Computed values

(101) surface of α-cristobalite SiO$_2$ with 4.9 Q³ silanols per nm², reaction O-SiI3* + H2O → O-SiI2(OH)* + HI (co-reactant's ligand exchange; following O-H* + SiI4 → O-SiI3* + HI; the grafted Si is bonded to one O of the surface), 1.63 nm² surface cell by transition-state theory on rev-vdW-DF2//r2SCAN+rVV10 (remark: r2SCAN+rVV10 missed its lab check on barriers) -> log10 k for the surface reaction of the adsorbed reactant (k in s⁻¹, 300 °C) 4.6, log10 k for the surface reaction of the adsorbed reactant (k in s⁻¹, 400 °C) 5.6
otherwise H-terminated Ge(001)-(2×1), reaction CH3* + H* → CH4(g) (recombinative desorption) at neighbouring atoms of two dimers in one row (Ge-CH3 and Ge-H), surface cell area 2.56 nm² by transition-state theory on HSE06-D3(BJ)//r2SCAN+rVV10 (remark: r2SCAN+rVV10 missed its lab check on barriers) -> log10(k/s⁻¹) at 300 °C -9.3, log10(k/s⁻¹) at 400 °C -6.0, log10(k/s⁻¹) at 500 °C -3.5